With r2SCAN, we obtain for Hf₄WIn₃ (P4/mmm) (remark: doubtful: it includes the strain energy of another functional's geometry) a heat of formation of -0.1 eV atom⁻¹.

Calculations on LiAu₂F₄ (Fd3̄m) with WC (remark: doubtful: it includes the strain energy of another functional's geometry) yield a heat of formation of -1.0 eV atom⁻¹.

With PET-OMat-S (machine-learned potential), we obtain for Fe₄CoPt₃B₄ (Amm2) a heat of formation of -0.1 eV atom⁻¹.

With SevenNet-l3i5 (machine-learned potential), we obtain for AlSr₂NbO₆ (I4/mmm) (P4/mmm order with 100% unlike pairs) a heat of formation of -3.0 eV atom⁻¹.

With RPA@PBEsol, we obtain for B27 iron monoboride (remark: doubtful: it includes the strain energy of another functional's geometry) a heat of formation of -0.3 eV atom⁻¹. In experiments on FeB (Pnma), the formation enthalpy is -71.2 kJ/mol (orthorhombic).

With PET-OMAD-S (machine-learned potential), we obtain for In₃N₂P (Cmc2₁) a heat of formation of 0.0 eV atom⁻¹.

Calculations on Mo₂SnSe₆ (Cm) with LDA (remark: doubtful: it includes the strain energy of another functional's geometry) yield a heat of formation of -0.4 eV atom⁻¹.

With LDA, we obtain for Ag2CuPS4 (Aem2) (remark: doubtful: it includes the strain energy of another functional's geometry) a heat of formation of -0.3 eV atom⁻¹.

With HSE06, we obtain for ordered YSi₁.₂₅Ge₀.₇₅ (C2) a heat of formation of -0.5 eV atom⁻¹.

Calculations on Tl₂GeTe (I4̄2d) with vdW-DF2 (remark: doubtful: it includes the strain energy of another functional's geometry) yield a heat of formation of 0.2 eV atom⁻¹.

Calculations on double perovskite calcium magnesium tungstate with WC (remark: doubtful: it includes the strain energy of another functional's geometry) yield a heat of formation of -2.8 eV atom⁻¹.

Calculations on PtTi₂Se₂Te₄ (P6̄m2) with r²SCAN+rVV10 yield a heat of formation of -0.5 eV atom⁻¹.

Calculations on C₁₆H₁₁IO (P1) with LDA (remark: doubtful: it includes the strain energy of another functional's geometry) yield a heat of formation of 0.0 eV atom⁻¹.

Calculations on ZrIn₆ (Fm3̄m) with PET-MAD-S 1.6 (machine-learned potential) yield a heat of formation of -0.2 eV atom⁻¹.

Calculations on LiLuNiGe (F-43m) with LAK yield a heat of formation of -0.5 eV atom⁻¹.

Calculations on ZrV₂WN₂ (I4̄m2) with PBEsol yield a heat of formation of -0.9 eV atom⁻¹.